DFT results

Calculations on the gas-phase reaction Ag(NEtMe) → AgH + MeN=CHMe with r2SCAN-D4//PBE0-D3(BJ) (remark: not checked against measurements) yield an activation enthalpy at 298 K (one step) of 144.6 kJ/mol.

With r²SCAN, we obtain for interstitial Ti in zinc-blende GaAs in F-43m (in the lowest form on its migration path) (remark: this method missed its lab check) a lowest principal value of the elastic dipole (positive if it expands the crystal) (charge +2, Fermi level at the valence band top) of 7.1 eV, a middle principal value of the elastic dipole (positive if it expands the crystal) (charge +2, Fermi level at the valence band top) of 7.1 eV and a highest principal value of the elastic dipole (positive if it expands the crystal) (charge +2, Fermi level at the valence band top) of 8.0 eV.

With RPBE//rev-vdW-DF2, we obtain for the conversion of AlCl* + H* to Al* + HCl* over the iridium (111) surface (remark: no saddle was found on the path; the top lies below the separated reactants or products) an energy of the proposed path's top above the separately adsorbed reactants of 2.24 eV.

Calculations on an O atom (bonded to 2 In and 2 Zn at 1.97 to 2.17 Å) in a-InGaZnO₄ model prepared by cooling at 3 K/ps (quenched structure 7, no defects) with HSE06 on r2SCAN geometries (remark: such values missed their lab check; a learned potential made the glass) yield a quadrupole coupling C_Q of ¹⁷O of 2.05 MHz.

Calculations on electron-impact cracking of Ta(SiH₃)Cl₄ gas to TaCl₄⁺ + SiH₃ + 2e⁻ with PBE0-D3(BJ)//ωB97X-D3(BJ) (remark: not checked against measurements) yield a thermochemical threshold energy at 0 K of 9.02 eV.

Calculations on cyclo[CH₂CH₂CH₂CH₂CH₂CH₂]* + * → cyclo[CH₂CH₂CH₂CH₂CH₂CH]* + H* over Ru(101̄5) with r2SCAN+rVV10//rev-vdW-DF2 (remark: not checked against measurements) yield a reaction energy (each species adsorbed separately) of -0.45 eV.

With rev-vdW-DF2, we obtain for the loss of one Cl atom from adsorbed AlCl₂ to the Cu(111) surface, leaving AlCl* and Cl* a Al-Cl distance in the transition state (breaking bond) of 2.84 Å, a magnitude of the transition state's imaginary frequency (rigid slab) of 73 cm-1, a net Bader charge on the adsorbate in the transition state of 0.27 e and a zero-point correction to the forward barrier of -0.02 eV.

Calculations on randomly distributed substitutional C on N sites in zirconium(III) nitride in Fm3̄m, No. 225 (2.9 defects per 100 lattice sites, i.e. 6% of the N sublattice) with PBEsol yield a density of states at the Fermi level of 0.35 states/(eV atom).

Calculations on Y in place of Hf at the 180° domain wall on (010) in polar orthorhombic (Pca21) Hf0.5Zr0.5O2 (with the tetragonal pattern kept and the polar layers in register, cations ordered in planes that alternate along c, at -2% biaxial strain across the polar axis, charge -1, defect at (0, 0, 0) of the non-polar parent's cell, one defect per 53 Å² of wall) with r2SCAN+rVV10 yield a shortest bond of Y (at its best place at the wall) of 2.19 Å, a Bader charge of Y (at its best place at the wall) of 2.25 e, a shortest bond of Y (in its preferred domain) of 2.14 Å and a Bader charge of Y (in its preferred domain) of 2.24 e.

With ωB97X-D3(BJ), we obtain for the gas-phase reaction Hf(N(CH3)2)3Cp + cyclo[OSiH2OSiH2] → Hf(OSiH2OSiH2N(CH3)2)(N(CH3)2)2Cp (second reactant: a molecular model of a siloxane ring of two Si; surface modeled: silica) a Hf-N distance (broken bond, in the product) of 4.58 Å, a Hf-N Mayer bond order (broken bond, in the product) of 0.00, a Hf-O distance (new bond in the product) of 1.99 Å, a Hf-O Mayer bond order (new bond in the product) of 0.91, a Si-N distance (new bond in the product) of 1.71 Å and a Si-N Mayer bond order (new bond in the product) of 1.18.

Calculations on dicarbonyl(methylcyclopentadienyl)(nitrosyl)molybdenum adsorbed on a full inhibitor layer of (dimethylamino)trimethylsilane (bound by SiMe3(NMe2) → SiC5H14N* + ½ H2; 2.0 per nm²) on bare Mo(110) (1.54 nm² cell) with transition-state theory on optB88-vdW//r2SCAN+rVV10 (remark: not checked against measurements; it binds more strongly between the inhibitors; with estimated vibrations) yield a log10 of the rate constant of molecular desorption in s⁻¹ (150 °C) of 11.4 and a log10 of the rate constant of molecular desorption in s⁻¹ (250 °C) of 12.7.

With r2SCAN+rVV10, we obtain for the reaction W-[C2H6Si]* + HfCl4 → W-HfCl3* + [C2H6Si]Cl* at a full inhibitor layer of dichlorodimethylsilane (bound by SiMe2Cl2 → SiC2H6* + 2 Cl*; 2.0 per nm²) on bare (110) face of tungsten (slab cell with a surface area of 1.48 nm²) (remark: not checked against measurements; from a constrained structure, not a true saddle) a transition-state energy (relative to the separated reactants) of 1.26 eV and an activation barrier (from the adsorbed state) of 2.41 eV.

Calculations on an isolated pair of neutral Hf and Os atoms (lowest electronic state found, head-on collision, by centre-of-mass energy) with scalar-relativistic r2SCAN (remark: not checked against measurements) yield a distance of closest approach (at 300 eV) of 0.975 Å, a distance of closest approach (at 1000 eV) of 0.756 Å and a distance of closest approach (at 3000 eV) of 0.577 Å.

Calculations on wurtzite AlN with Sc on 25% of the cation sites ((0001) film at +2% biaxial strain, one quasi-random Al36Sc12N48 cell) with r2SCAN+rVV10 yield a density of 3.309 g/cm³, an effective polar phonon frequency (perpendicular to c) of 604 cm-1 and an effective polar phonon frequency (along c) of 479 cm-1.

With r2SCAN + Boltzmann transport with a constant relaxation time, we obtain for Chevrel-phase Mo₆NaSe₈ (r2SCAN-relaxed structure) (remark: this method missed its lab check on Hall coefficients for a constant mean free path) an ordinary weak-field Hall coefficient at 295 K (negative if electron-like) (field along a) of 11.6 ×10⁻¹⁰ m³/C, an ordinary weak-field Hall coefficient at 295 K (negative if electron-like) (field along c) of 7.96 ×10⁻¹⁰ m³/C and an ordinary weak-field Hall coefficient at 295 K (negative if electron-like) (averaged over directions) of 10.4 ×10⁻¹⁰ m³/C.

Calculations on an isolated pair of neutral H and Re atoms (lowest electronic state found, relative to the separate atoms) with scalar-relativistic CCSD(T) (remark: not checked against measurements) yield an interaction energy (0.07 Å apart) of 8174.5 eV, an interaction energy (0.1 Å apart) of 4656.7 eV, an interaction energy (0.125 Å apart) of 3189.6 eV, an interaction energy (0.15 Å apart) of 2285.5 eV, an interaction energy (0.2 Å apart) of 1270.9 eV and an interaction energy (0.25 Å apart) of 770.7 eV.